DFT results

According to RPBE, the Ru(0001)/TaN(111)/Ru(0001) junction with an 7-atomic-plane, N-terminated rock-salt TaN spacer between hcp Ru electrodes (listed from the bottom up, matched at 4:3:4 surface cells, strained by up to 0.3%, each crystal's close-packed rows turned from the last one's by 30° then 30°) (remark: the same calculation in r2SCAN missed its lab check; an idealized interface; a layer is distorted or partly rebuilt; counted to the lower form of the bare face) has an adhesion work at the interface of the bottom Ru with TaN of 1.17 J/m² and a W_adh (TaN/upper Ru) of 1.17 J/m².